Mo1 Si4 Ta2 Ti1 (space group Pmm2), -1% axial strain in the [010] direction; HSE06; cell volume per atom: 15 A^3/atom
Co1 Ni7 (space group Fm$\bar{3}$m); MVS; DOS near E$_F$ (about ±0.2 eV): 1.395 states/eV per atom; spin polarisation of the electronic states near the Fermi level: -83.86 %; highest spin moment of any atom: 1.949 μ_B